Simulation summary

orthorhombic ordered Mg₀.₇₅Hg₀.₂₅S₀.₂₅Se₀.₇₅ (#38) / MACE-MPA-0 (machine-learned potential) / formation enthalpy: -1.00 eV atom⁻¹
Pt8NiAg (P2/m) / DFT (PBEsol) / formation enthalpy: 0.02 eV atom⁻¹
orthorhombic Ga₂BiSbO₈ (#65) / DFT (PBEsol) / formation enthalpy: -1.46 eV atom⁻¹
hexagonal PtZnAg₂ (#187) / r²SCAN+SOC (remark: doubtful: it includes the strain energy of another functional's geometry) / formation enthalpy: -0.04 eV atom⁻¹